When an iridium-for-zinc substitution in kesterite CZGeS in I-4 (1 of 4 replaced) is calculated with DFT (r2SCAN), the total spin moment per cell is 3 Bohr magnetons and the max. atomic spin moment ms is 1.456 Bohr magnetons.